Simulation summary

freestanding (-111)-oriented monoclinic ZrO2 (P21/c) thin film with a thickness of 6 cation layers, bare, 1 Ta_Zr and 1 N_O per surface cell of 44 Å², dopants in the cation layer just below the surface | r2SCAN on r2SCAN+rVV10 geometries (remark: not checked against measurements) | solution energy (taking up monoclinic TaON and giving off monoclinic ZrO2) 0.284 eV per Ta | change on doping in the vacuum-level step (face near the dopants minus far face) 0.12 eV